DFT results

monoclinic Cu3 O4 (No. 14) by r²SCAN → resistivity times mean free path along worst axis 40.1 ×10⁻¹⁶ Ω m², spin polarisation of current 9 %
hexagonal Nb3 S6 Sr1 (No. 193) by r²SCAN → mean Bader basin volume (Sr) 20.8 Å³, mean Bader basin volume (Nb) 13.1 Å³, mean Bader basin volume (S) 26.5 Å³